Computed values

[r2SCAN+rVV10] Rb2Te2 [Pbam]: Te–Te nearest-neighbor distance = 2.83 Å, Rb–Rb nearest-neighbor distance = 3.54 Å
[r2SCAN+rVV10] copper palladium bromide (CuPdBr4) [#12]: NN Cu–Br separation = 2.41 Å, NN Pd–Br separation = 2.45 Å
[r2SCAN] uranium chromium phosphide (UCr6P4) [#59]: NN Cr–P separation = 2.37 Å, NN U–P separation = 2.87 Å
[r2SCAN] cesium rhodium cadmium hydride (CsRhCdH6) [#149]: NN Rh–H separation = 1.65 Å, NN Cd–H separation = 2.10 Å, NN Cs–H separation = 2.86 Å
[r2SCAN] hafnium manganese phosphide (Hf3Mn4P4) [#71]: NN Mn–P separation = 2.31 Å, NN Hf–P separation = 2.68 Å
[r2SCAN] Nb10Ga6N [P-31m]: NN Nb–N separation = 2.22 Å, Nb–Nb nearest-neighbor distance = 2.63 Å, NN Nb–Ga separation = 2.68 Å
[r2SCAN] MnFePt14 intermetallic [#38]: NN Fe–Pt separation = 2.69 Å, NN Mn–Pt separation = 2.70 Å, Pt–Pt nearest-neighbor distance = 2.73 Å
[r2SCAN] V2Co3Ni3 intermetallic [#47]: NN Co–Ni separation = 2.47 Å, NN V–Co separation = 2.47 Å, Ni–Ni nearest-neighbor distance = 2.48 Å
[r2SCAN+rVV10] radium lead sulfide (Ra4PbS5) [#79]: NN Pb–S separation = 2.70 Å, NN Ra–S separation = 3.23 Å
[r2SCAN+rVV10] rubidium lead uranium sulfide (Rb2PbUS4) [#10]: NN U–S separation = 2.68 Å, NN Pb–S separation = 2.96 Å, NN Rb–S separation = 3.23 Å
[r2SCAN+rVV10] barium bismuth selenide (BaBi2Se4) [#63]: NN Bi–Se separation = 2.82 Å, NN Ba–Se separation = 3.17 Å
[r2SCAN] lanthanum platinum silicide (La2PtSi2) [#12]: Si–Si nearest-neighbor distance = 2.40 Å, NN Pt–Si separation = 2.48 Å, NN La–Pt separation = 3.07 Å, NN La–Si separation = 3.09 Å
[r2SCAN] Nb2NiRh2 intermetallic [#12]: NN Nb–Rh separation = 2.62 Å, NN Nb–Ni separation = 2.64 Å
[r2SCAN+rVV10] barium magnesium uranium selenide (Ba2MgUSe5) [#36]: NN Mg–Se separation = 2.49 Å, NN U–Se separation = 2.76 Å, NN Ba–Se separation = 3.19 Å
[r2SCAN] Sc3Mg2Ru [P4/mmm]: NN Sc–Ru separation = 2.75 Å, NN Sc–Mg separation = 3.18 Å
[r2SCAN] VMo intermetallic [#74]: NN V–Mo separation = 2.62 Å
[r2SCAN] V5Mn4Co intermetallic [#123]: NN V–Co separation = 2.52 Å, NN V–Mn separation = 2.56 Å
[r2SCAN+rVV10] silver iridium bromide (Ag3IrBr7) [#8]: NN Ir–Br separation = 2.47 Å, NN Ag–Br separation = 2.60 Å
[r2SCAN+rVV10] silver beryllium chloride (AgBeCl3) [#14]: NN Be–Cl separation = 1.97 Å, NN Ag–Cl separation = 2.55 Å
[r2SCAN] barium chromium niobium sulfide (Ba4Cr2NbS9) [#150]: NN Cr–S separation = 2.37 Å, NN Nb–S separation = 2.46 Å, NN Ba–S separation = 3.08 Å
[r2SCAN] Ce(SH)2Cl [#11]: NN H–S separation = 1.34 Å, NN Ce–Cl separation = 2.97 Å
[r2SCAN+rVV10] magnesium tin selenide (MgSn2Se4) [#5]: NN Sn–Se separation = 2.52 Å, NN Mg–Se separation = 2.56 Å
[r2SCAN+U] cesium cerium vanadium fluoride (Cs2CeV3F12) [#166]: NN V–F separation = 2.00 Å, NN Ce–F separation = 2.35 Å, NN Cs–F separation = 3.01 Å
[r2SCAN] La3Pt4Zn2 [C2/m]: NN Pt–Zn separation = 2.55 Å, NN La–Pt separation = 3.00 Å